Simulation summary

Within PBEsol+DMFT, the V_Mo⁰ defect in CrMoWC3 [P3m1] (simulation box of 24 atoms) is found to have a maximum dynamically screened moment of a d shell in the paramagnetic state of 0.056 μ_B and a largest instantaneous d-electron local moment of 1.865 μ_B.